* O vacancy near the interface of SiO₂ on the (0001) and (000-1) faces of 4H-SiC, 0.9 Å from interface 1 on the amorphous SiO₂ side, Si-face (0001) 4H-SiC/SiO₂ interface, bonded to 2 Si atoms: r2SCAN (remark: one site in one model; shallow levels aren't counted) thermodynamically stable charge state over the entire 4H-SiC band gap 0.00 e